crystal, method, remark, log10 of the forward rate constant in s⁻¹ at 200 °C, log10 of the forward rate constant in s⁻¹ at 300 °C, log10 of the forward rate constant in s⁻¹ at 400 °C, "log10 k_b (s⁻¹ per site, unit coverages) at 300 °C"
surface reaction BHI_ads → BH_ads + I_ads on single-crystal Mo(321), harmonic transition-state theory on rev-vdW-DF2, this method missed its lab check on barriers, 12.4, 12.4, 12.5, -1.5
surface reaction CH3CH_ads → CH2CH_ads + H_ads on single-crystal Ru(0001), harmonic transition-state theory on RPBE//rev-vdW-DF2, -, 8.4, 9.1, 9.7, 7.8